{"compound": "Bi3FO4", "space_group": "#12", "method": "r2SCAN+rVV10", "shortest Bi–O bond length [Å]": 2.11, "shortest Bi–F bond length [Å]": 2.50}
{"compound": "gamma-phase Ni2Zn11", "method": "r2SCAN", "shortest Ni–Zn bond length [Å]": 2.52, "Zn–Zn nearest-neighbor distance [Å]": 2.56}